Computed values

| Formula | Space group | System | Method | Remark | Result |
|---|---|---|---|---|---|
| Hf6Mo3Tl2In | Cmmm | - | r²SCAN | - | DOS within ~0.4 eV of EF 0.511 states/eV per atom; highest zone-center phonon frequency of the computed cell 212.5 cm-1; mixing energy relative to Hf2MoIn and Hf2MoTl in the P4/mmm structure 1.106 meV per atom |
| Fe2Co3Mn | P4mm | - | BLYP | doubtful: it includes the strain energy of another functional's geometry | ΔEf 0.11 eV/atom |
| LaMgPt2Sc | F222, #22 | - | PET-MAD-S 1.6 (machine-learned potential) | - | atomic volume 21.8 Å^3/atom |
| Li2Pb2Se3 | C2/m, #12 | - | PBEsol | - | computed energy band gap 0.32 eV |
| CaMg2P2 | P-3m1, #164 | uniaxial [0001] strain of -3.6% | B3PW91 | - | computed energy band gap 2.27 eV |
| P2YZr | P4/mmm, #123 | - | HISS | - | computed energy band gap 0.00 eV |
| LuBiO2S | P3m1 | - | HSE06 | - | computed direct gap Eg,dir 3.586 eV |
| O6Ra2SbY | Fm-3m, #225 | - | PBEsol | - | electron band mass 0.35 m₀ |
| CdGeO6Zn3 | R3m, #160 | - | vdW-DF2 | - | atomic volume 13.2 Å^3/atom |
| Al2B3P4Sb | R3m | - | optB88-vdW | doubtful: it includes the strain energy of another functional's geometry | ΔEf -0.18 eV/atom |
| InAlPAs | P3m1 | at 1 GPa | r²SCAN | - | atomic volume 23.9 Å^3/atom |
| Ba2AuO4 | I4/mmm | - | PBEsol | - | lowest optical phonon frequency at Γ (imaginary shown as negative) 84.79 cm-1; ab-plane electron-phonon resistivity at 300 K 28.79 uOhm cm; e-ph resistivity at 300 K (I ∥ c) 16770 uOhm cm; electron-phonon coupling strength λ 0.452; mean free path of electrons at 300 K 7.010 nm |